First-principles data

monoclinic MnTiSe4 (P2/m) was studied in r2SCAN+rVV10 (remark: the magnetic order is undecided), where its total magnetic moment per atom equals 0.51 μB per atom.